Calculated properties

Crystal; Symmetry; Theory; C33 [GPa]; C44 [GPa]; C66 [GPa]
Hf2SnC MAX phase; P63/mmc; AM05; 265; 108; 97.3